Computed values

At the DFT-PBEsol level, rhombohedral AgCuAl2 [R3m, no. 160] (remark: doubtful) shows an average Fermi velocity of 7.665 10⁵ m/s.
At the PBEsol+D3(BJ) level, SnP3 [Pmm2] (on the lattice of SnAs3) (remark: doubtful) shows an average Fermi velocity of 6.167 10⁵ m/s.
At the DFT-HSE06 level, hexagonal In [P63/mmc, no. 194] (started as P63/mmc) (remark: doubtful) shows an average Fermi velocity of 14.48 10⁵ m/s.
At the DFT-PBEsol level, tetragonal La2Ag [I4/mmm, no. 139] shows an average Fermi velocity of 3.039 10⁵ m/s, an unscreened plasma energy averaged over polarisation directions of 4.259 eV, a basal-plane Drude plasma energy ħω_p of 4.289 eV, an ω_p ∥ c of 4.199 eV, a bulk resistivity × MFP, directional mean of 11.90 10⁻¹⁶ Ω m² and an in-plane ρλ product of 12.28 10⁻¹⁶ Ω m².
At the DFT-r2SCAN level, cubic FeSi [Pm-3m, no. 221] (-1% biaxial strain in the (111) plane) (remark: doubtful) shows an average Fermi velocity of 1.437 10⁵ m/s.
According to vdW-DF-C09, L12 NiAu3 [Pm-3m, no. 221] (remark: doubtful) has an average Fermi velocity of 4.411 10⁵ m/s.
According to DFT (LDA), L12 CrPt3 [Pm-3m] (-1.5% biaxial strain in the (001) plane) (remark: doubtful) has an average Fermi velocity of 3.059 10⁵ m/s.
According to DFT (LDA), tetragonal MgGa2Ge [P4/mmm, no. 123] (remark: doubtful) has an average Fermi velocity of 8.818 10⁵ m/s.
At the DFT (LDA) level, NiAs-type ScTe (+1.5% uniaxial strain along [11-20]) (remark: doubtful) shows an average Fermi velocity of 3.103 10⁵ m/s.
According to DFT-r2SCAN, 1T-SiTe2 [P-3m1] has an average Fermi velocity of 5.176 10⁵ m/s.
According to DFT-HSE06, rhombohedral BaSrPtZn [R3m, no. 160] (remark: doubtful) has an average Fermi velocity of 4.016 10⁵ m/s.
At the HSE12s+SOC level, CuLi [Pm-3m] (remark: doubtful) shows an average Fermi velocity of 10.89 10⁵ m/s.